Computed values

GLLB-SC run on Sr2ZrTiO6 (space group Pmm2), at 8 GPa (remark: doubtful) finished: reciprocal of the direction-averaged inverse hole effective mass = 1.565 m₀
HSE06@PBE run on Au1 C2 N2 Na1 (space group R-3), under biaxial strain of -1% in the (0001) plane finished: computed energy band gap = 1.93 eV
MACE-MPA-0 (machine-learned potential) run on iridium iron cobalt silicide (IrFeCoSi) (space group F-43m) finished: polycrystalline shear modulus in the Voigt-Reuss-Hill approximation = 58.88 GPa, Young's modulus (Voigt–Reuss–Hill average) = 163.5 GPa, stiffness matrix element C11 = 275.7 GPa, stiffness matrix element C12 = 229.9 GPa, stiffness matrix element C44 = 108.5 GPa, Poisson's ratio (Hill) = 0.389
r2SCAN meta-GGA run on lautite (CuAsS), under biaxial strain of +1% in the (010) plane finished: strain energy Es = 1.575 meV/atom, average in-plane stress (tensile positive) = 1.444 GPa